crystal	symmetry	case	functional	remark	result
tetragonal Zn$_3$CdTe$_4$	No. 121	-	r2SCAN	-	electronic contribution to the dielectric constant from r2SCAN 7.77
trigonal Mo$_2$Sc$_{18}$TeO$_{36}$	No. 147	(0001) surface plane	r2SCAN	-	surface energy γ 0.86 J/m²
orthorhombic GaMn$_6$V$_5$	No. 71	(001) surface plane	RPBE	-	RPBE-calculated oxygen adsorption energy ΔE_O* -2.01 eV; RPBE-calculated carbon adsorption energy ΔE_C* 1.10 eV; difference in energy of adsorption (C minus O) at the GGA-RPBE level 3.11 eV
Zr3Cu3Sn3H2	P-62m	-	r2SCAN	-	ρ$_{calc}$ 8.01 g/cm³; formation energy with respect to competing phases 58 meV/atom; atomisation energy per atom 4.27 eV atom⁻¹; D(E$_F$) 0.33 per eV per atom
2H-AgGaO2	P63/mmc	-	r2SCAN	-	magnetization M 0.00 μB/atom
tetragonal SmNaO$_2$	No. 141	-	HSE06	4f levels left out	calculated E$_g$ (direct) 5.28 eV; calculated band gap with SOC 5.19 eV
Zr6ZnO	P-1	(121) surface	r2SCAN	-	surface energy γ 1.63 J/m²
zircon-type ZrSiO$_4$	-	-	r2SCAN+rVV10	-	electron effective mass m* 3.19 m_0